DFT results

crystal & system & functional & remark & segregation energy from layer 9 to layer 6, negative if favorable [eV] & segregation energy from the 9th atomic layer to the surface layer, with the displaced Cl of that site given off as ½ Cl$_{2}$, negative if favorable [eV] \\
\hline
chlorine-terminated Ge(001)-2×1 surface & neutral Al atom on Ge's site, surface supercell of 1.28 nm² & RPBE//r²SCAN+rVV10 & r2SCAN+rVV10 missed its lab check & -0.01 & 1.69 \\